LiBaInAs₂ in P2₁/c was studied in r²SCAN+rVV10, where its net moment equals 0.00 μB per atom.
Ca₃Pt in P6₃22 was studied in r2SCAN, where its net moment equals 0.00 μB per atom.
Rb₃PdF₅ in Pnma was studied in r²SCAN+rVV10, where its net moment equals 0.00 μB per atom.
Cs₂K₄HgS₃ in R3m was studied in r²SCAN+rVV10, where its net moment equals 0.00 μB per atom.
Within r2SCAN, LaNi₄Be in P6̄m2 is found to have a net moment of 0.00 μB per atom.
Within rev-vdW-DF2, ZrBrCl₂ in Cmcm is found to have a net moment of 0.00 μB per atom.
LiTiO2 in I41/amd was studied in r2SCAN, where its net moment equals 0.00 μB per atom.
silver(I) orthoborate in R32 was studied in r2SCAN, where its net moment equals 0.00 μB per atom.